Calculated properties

SevenNet-l3i5 (machine-learned potential) run on hexagonal InGaO3 in P63/mmc, (10-10) surface, 8.6 Å film finished: surface energy per unit area = 0.9 J/m²
PBEsol run on HfZrO4 in I41/a, (110) surface, 7.1 Å film finished: average nearest-neighbour interatomic distance = 2.006 Å, geometric slab thickness excluding atomic radii = 5.656 Å, smallest interatomic separation = 1.985 Å
PBEsol run on CdS in R3m finished: calculated width of the largest electronic gap close to E_F = 0.935 eV, calculated energy separation between the highest filled and lowest empty states = 0.935 eV [expt.: CdS (phase not stated): band gap = 2.4 eV (bulk macrocrystals)]
PBE run on ordered PbTe₀.₅S₀.₅ in P4/mmm, No. 123, I on the Te site, 1/8 substitution (remark: doubtful: it includes the strain energy of another functional's geometry) finished: substitution energy E_sub = 0.2 eV